{"compound": "Cl solute at the Σ13 (431)/[1̄11] symmetrical tilt grain boundary of bcc Mo", "system": "optimal segregation site, A = 1.01 nm² per solute atom", "method": "r2SCAN meta-GGA", "shortest Cl-Mo distance from the solute [Å]": 2.30, "Bader charge of the Cl solute [e]": -0.98, "atomic volume of the Cl solute (Voronoi) [Å³]": 13.5}
{"compound": "the reaction Mo(N(CH3)2)N* → Mo(N(CH3)2)* + N* on Mo/N-terminated β-Mo2N(001)", "method": "r2SCAN+rVV10//rev-vdW-DF2", "remark": "the same calculation in rev-vdW-DF2 missed its lab check", "reaction barrier measured from the adsorbed reactant [eV]": 1.32}
{"compound": "amorphous InGaZnO₄ (a-InGaZnO₄)", "system": "In atom (bonded to 6 O; 3.94 Å from the defect) at an O vacancy (charge 0; the missing O was bonded to 2 Ga and 1 Zn; nearest metals Ga at 1.6 Å, Zn at 1.6 Å, Ga at 1.7 Å, Zn at 3.1 Å and In at 3.3 Å)", "method": "HSE06 on r2SCAN geometries", "remark": "such values missed their lab check, which had only other elements; a learned potential made the glass", "indium-115 quadrupolar coupling C_Q [MHz]": -223}
{"compound": "polar Pca2₁ phase of HfO₂ with 6.25 cat.% La and compensating vacancies on 1.56% of O sites", "system": "(001)-oriented film, ε = -3% (biaxial), one Hf₃₀La₂O₆₃ special quasirandom structure, monodomain, x1 along the long cell axis, x3 along P referenced to fluorite", "method": "r2SCAN+rVV10", "C33 (clamped-ion) [GPa]": 458}
{"compound": "RuSi (ruthenium monosilicide)", "space_group": "Pm3̄m", "system": "point defect Al_Ru", "method": "r2SCAN meta-GGA", "relaxation volume in a 216-site supercell [Å³]": 3.8, "distance from the point-defect atom to the closest silicon atom [Å]": 2.59, "Q_Bader(Al), defect atom [e]": 2.18}
{"compound": "α-quartz SiO2", "space_group": "P3221", "system": "Mg on Si's site, charge -1, spin 1/2, about C1 symmetry, nucleus: Mg with 4 O at 1.84 to 2.01 Å, part of the defect, 2.01 Å from the atom with the most spin", "method": "DD-PBE0 on HSE06 geometries", "remark": "HSE06, which gave the structure, may spread the hole too far; the isotropic part lacks core polarization", "A_iso(²⁵Mg) [MHz]": 2.51, "axial component b of the ²⁵Mg hyperfine tensor (A∥ = A_iso + 2b) [MHz]": -0.28}
{"compound": "beta-Si3N4", "space_group": "P63/m", "system": "interstitial Fe, charge -2, spin 1, about Cs symmetry, nucleus: Si with 4 N at 1.71 to 1.79 Å and 1 Fe at 2.35 Å, 2.35 Å from the atom with the most spin", "method": "PBEsol on HSE06 geometries", "remark": "the isotropic part lacks core polarization", "²⁹Si isotropic hf coupling (Axx + Ayy + Azz)/3 [MHz]": 6.03, "anisotropic ²⁹Si hyperfine constant b (A∥ = a + 2b) [MHz]": -0.33}
{"compound": "pristine wurtzite ZnO(101̄0)", "system": "ligand transfer O* + NbCl5 → O-NbCl4* + Cl*, which hands Cl to a top Zn atom (originally bonded to 3 O), 1.34 nm² supercell", "method": "transition-state theory on r2SCAN+rVV10", "remark": "not checked against measurements; a higher saddle may lie on the way", "lg(k/s⁻¹) at 150 °C, reactant already adsorbed": 10.6, "lg(k/s⁻¹) at 250 °C, reactant already adsorbed": 11.0, "lg(k/s⁻¹) at 350 °C, reactant already adsorbed": 11.3}
{"compound": "CaF₂ (calcium fluoride)", "space_group": "Fm3̄m", "system": "point defect Ruᵢ", "method": "HSE06 hybrid DFT", "remark": "a lower state may be missing; less sure for a partly filled d or f shell; the carriers may be the host's own; a charge may not be stable; the host's gap may be too narrow; this method missed its lab check", "transition level (4+/3+) above Ev [eV]": 1.23, "transition level (4+/3+) below Ec [eV]": 8.22}
{"compound": "gas-phase dissociation GaCl2(OiPr) → GaCl2 + OiPr", "method": "ωB97M-V//ωB97X-D3(BJ)", "remark": "not checked against measurements", "BDE(0 K) [eV]": 3.69}
{"compound": "gas-phase reaction IrF5 → IrF4 + F", "method": "a collision-limit estimate on r2SCAN-D4//PBE0-D3(BJ)", "remark": "not checked against measurements", "upper-limit estimate of log10(k∞ / s⁻¹) at T = 200 °C": -5.8, "upper-limit estimate of log10(k∞ / s⁻¹) at T = 300 °C": -1.9, "upper-limit estimate of log10(k∞ / s⁻¹) at T = 400 °C": 0.8}
{"compound": "loss of one H atom from adsorbed CH₂C(C)NH₂ to the Co(0001) surface, leaving CHC(C)NH₂* and H*", "method": "harmonic transition-state theory on r2SCAN+rVV10//rev-vdW-DF2", "remark": "the same calculation in rev-vdW-DF2 missed its lab check on barriers", "lg(k_fwd/s⁻¹) at 200 °C": 7.0, "lg(k_fwd/s⁻¹) at 300 °C": 8.1, "lg(k_fwd/s⁻¹) at 400 °C": 8.9, "log10 of the reverse reaction rate per site in s⁻¹ at unit coverages and 300 °C": 7.4}
{"compound": "NH₃* + O* → NH₂* + OH* on Ru(101̄5) predosed to 8.9 O per nm²", "system": "supercell area of 1.35 nm²", "method": "rev-vdW-DF2", "remark": "not checked against measurements; the layer rearranges into a higher form than its reference, and a lower one may exist; the search may have missed a lower arrangement of the layer", "surface reaction energy ΔE, each adsorbate in its own cell [eV]": -0.05}
{"compound": "clean C54-TiSi₂(001)", "system": "F atom (in C4F3; bonded to C; one of 3 alike) of reacted hexafluorobutadiene (split into C4F3 (on Si and Ti) and 3 × F (on Ti)), at a coverage of 0.64/nm²", "method": "RPBE ΔSCF on r2SCAN+rVV10 geometries", "remark": "not checked against measurements; the thin slab distorts; the surface is metastable, as it has a lower form; other products may be lower", "F 1s binding energy shift relative to F bonded to C in gas-phase C₄F₆ (1.31 Å from its heavy neighbor), with the adsorbate-free surface's work function added [eV]": -4.76}
{"compound": "amorphous Ga-Zn oxide (Ga:Zn = 2:1)", "system": "O atom (bonded to 3 Ga and 1 Zn; to 2 Ga and 1 Zn without the defect; 3.29 Å from the defect) at interstitial H (charge -1; as a hydroxyl; nearest metals Ga at 2.4 Å, Zn at 2.4 Å, Ga at 2.7 Å, Ga at 2.9 Å and Ga at 2.9 Å)", "method": "r2SCAN meta-GGA", "remark": "such values missed their lab check; a learned potential made the glass; metals trap two of the electrons, and in HSE06 such forms are almost never as stable as charge +1; includes a lasting rearrangement of the glass", "C_Q(¹⁷O) [MHz]": 2.34, "asymmetry ηQ of the quadrupole coupling tensor": 0.16}
{"compound": "3C-SiC", "system": "Er on C's site", "method": "r2SCAN meta-GGA", "r_min(Er–Si), charge state q = +4 [Å]": 2.46, "Er off-site displacement, q = +4 [Å]": 1.02, "r_min(Er–Si), charge state q = +3 [Å]": 2.46, "Er off-site displacement, q = +3 [Å]": 1.03, "r_min(Er–Si), charge state q = +2 [Å]": 2.46, "Er off-site displacement, q = +2 [Å]": 0.97}
{"compound": "interstitial H in the Ir(100) subsurface", "system": "1.7 H atoms/nm², lowest-energy site 2.15–4.3 Å below the surface", "method": "BEEF-vdW on rescaled rev-vdW-DF2 geometries", "remark": "the same calculation in rev-vdW-DF2 missed its lab check on pure metals; the real surface reconstructs, unlike this one; reference state: not fully relaxed", "relative energy vs. surface H [eV]": 1.54}
{"compound": "alpha-alumina", "space_group": "R3̄c", "system": "N_O–N_O pair, C1 geometry, q = 0", "method": "RPBE at r2SCAN's lattice", "N-N bond distance at the defect site [Å]": 1.706}
{"compound": "chlorine-terminated Si(001)-2×1 surface, in-plane strain +1.5% (positive = tensile)", "system": "reaction SiCl2(g) + Cl* → SiCl3* (insertion in a surface bond) at a surface Si atom, 2.44 nm² supercell", "method": "r2SCAN+rVV10", "ZPE correction to the activation barrier, relative to the adsorbed state [eV]": 0.00, "ZPE correction to the transition state energy, referenced to the separated reactants [eV]": 0.02, "ZPE contribution to the adsorption energy of the precursor state before reaction [eV]": 0.01, "ΔE_ZPE of the product state, referenced to the separated reactants [eV]": 0.07}
{"compound": "bare bixbyite In2O3(111)", "system": "reaction In* + NbF5(g) → [1 Nb in In's place, with 2 F adsorbed]* + InF3(g) at a top In atom (originally bonded to 5 O), 1.78 nm² cell", "method": "r2SCAN+rVV10", "remark": "not checked against measurements", "ΔE_rxn of the conversion [eV]": 0.38}
{"compound": "gaseous Ta(C2H5)F4", "method": "ωB97X-D3(BJ)", "μ [D]": 2.03}
{"compound": "gas-phase reaction WH6 → WH5 + H", "method": "PBE0-D3(BJ)", "remark": "not checked against measurements", "DH_298 (bond dissociation enthalpy) [kJ mol⁻¹]": 264.0, "reaction entropy at 298 K and 1 bar [J/(mol K)]": 131}
{"compound": "ceria (CeO₂)", "system": "point defect Ti_Ce, using elemental reference phases for the atomic chemical potentials", "method": "HSE06 hybrid DFT", "remark": "a hybrid suits this metal reservoir poorly; not checked against measurements", "E_form (EF at midgap) [eV]": 3.12, "most stable charge state with the Fermi level at midgap [e]": 0.00, "defect formation energy of the +4 charge state for EF at the valence band edge [eV]": -1.90, "defect formation energy of the +3 charge state for EF at the valence band edge [eV]": -1.21, "defect formation energy of the +2 charge state for EF at the valence band edge [eV]": -0.04, "defect formation energy of the 0 charge state for EF at the valence band edge [eV]": 3.12}
{"compound": "non-crystalline ZrO₂", "system": "reaction Zr-O + H2O → Zr-OH + H-O of one molecule with one Zr-O bond, site selected for a low-lying product state, Zr–O distance 1.96 Å, first shell of 6 O for the attacked Zr and 2 Zr for the leaving O, Zr–O–Zr = 146°", "method": "r2SCAN on r2SCAN+rVV10 geometries", "remark": "the same calculation in r2SCAN+rVV10 missed its lab check on reaction energies; a learned potential made the glass; other bonds change too; the search is unsure in glasses with a metal; the attacked bond doesn't fully break", "reaction energy ΔE referenced to the isolated molecule and the bare glass, negative if favorable [eV]": -0.96}
{"compound": "Al₂NiSc", "space_group": "Cmcm", "system": "monocrystalline with (101) top facet, current flow in the plane of that facet and normal to [101̄], zero surface specularity", "method": "r2SCAN + a Boltzmann size-effect model", "remark": "not checked against measurements; its bulk resistivity comes from a calculation that missed its lab check", "resistivity of a 5 nm wide square wire at 295 K [μΩ cm]": 39.3, "resistivity of a 10 nm wide square wire at 295 K [μΩ cm]": 30.8, "resistivity of a 20 nm wide square wire at 295 K [μΩ cm]": 26.1}
{"compound": "amorphous mixed oxide of indium, gallium and zinc in the atomic proportions 3:1:1", "system": "In atom (bonded to 6 O at 2.17 to 2.30 Å), quenched, defect-free, sample ID 2", "method": "HSE06 on r2SCAN geometries", "remark": "such values missed their lab check, which had only other elements; a learned potential made the glass; the sign means little, as η is near 1", "indium-115 quadrupolar coupling C_Q [MHz]": 111}
{"compound": "Si–N bond cleavage by HF together with H₃O⁺ in the silicon nitride cluster model Si(NHSiH₃)₂(NH₂)-NH₂ in aqueous solution", "system": "microsolvated by 3 additional H2O, c(preassociated etchant) = 1 mol/L, associative path", "method": "PBE0-D3(BJ)/SMD//B3LYP-D4", "remark": "this method missed its lab check; no saddle was found, so a constrained structure stands in for it", "G(TS3, Si-N breaking) − ΣG(isolated reactants) at 25 °C [kJ mol⁻¹]": -55.0}
{"compound": "[CuF₂]− in water", "system": "singlet state, linear geometry", "method": "ωB97M-V/SMD//B3LYP-D4 with no outer waters", "energy of the highest occupied molecular orbital [eV]": -8.661, "energy of the lowest unoccupied molecular orbital (which may be diffuse) [eV]": 0.856, "ΔG_solv (implicit solvent) [kJ mol⁻¹]": -256.9, "dipole moment in the center-of-mass frame [D]": 0.01}
{"compound": "gas-phase dissociative ionization e⁻ + SbH2(tBu) → SbH(tBu)⁺ (rearranged) + H + 2 e⁻", "method": "ωB97M-V//ωB97X-D3(BJ)", "remark": "not checked against measurements", "minimum energy thermochemically required for the reaction at 0 K [eV]": 10.33}
{"compound": "4H-SiC (P63mc) at a substitutional Ge doping level of 7.6×10²⁰/cm³ (1.56% of C lattice sites)", "system": "periodically repeated neutral dopants, k site coordinated by 4 Si, r2SCAN lattice constants of the pristine host, site symmetry 3m, no SOC", "method": "TASK on r2SCAN geometries", "remark": "not checked against measurements; another form is close in energy, and other methods may prefer it", "energy of the lowest split conduction-band-edge level in the doped crystal relative to the undoped edge [eV]": -0.043, "fraction of conduction-band-edge spectral weight in the lowest of the split levels [%]": 27, "shift of the second-lowest split CBM level upon doping [eV]": -0.003, "Bloch spectral weight of the next-to-lowest level of the split CB edge [%]": 61}
{"compound": "thermal ALD cycle Ni(PF₃)₄ → purge → SiCl₄ → purge → H₂ → purge for NiSi₂ on the Si-terminated (111) surface of NiSi₂", "system": "doses: 10 Pa for 2 s then 100 Pa for 10 s then 100 Pa for 10 s, with 5 s purges", "method": "a mean-field microkinetic model on optB88-vdW//rev-vdW-DF2 (worse than guessing on published processes)", "remark": "this model missed its lab check; no growth of NiSi2; that may be false, as this functional puts deposition too far uphill", "net per-cycle Ni growth at 100 °C [atoms/nm²]": 0.00, "net per-cycle Si growth at 100 °C [atoms/nm²]": 0.00, "net per-cycle Ni growth at 200 °C [atoms/nm²]": 0.00, "net per-cycle Si growth at 200 °C [atoms/nm²]": 0.00, "net per-cycle Ni growth at 400 °C [atoms/nm²]": 0.00, "net per-cycle Si growth at 400 °C [atoms/nm²]": 0.00}
{"compound": "clean TiN(100)", "system": "reaction [C4H10N]* + MoCl5 → Cl* + [C4H10N]MoCl4 at a full inhibitor layer of butylamine (bound by BuNH2 → C4H10N* + ½ H2; 5.6 per nm²), surface cell area 1.78 nm²", "method": "rev-vdW-DF2//r2SCAN+rVV10", "remark": "not checked against measurements; the separated products may be too high", "overall energy change of reaction from isolated reactants to isolated products [eV]": -1.09}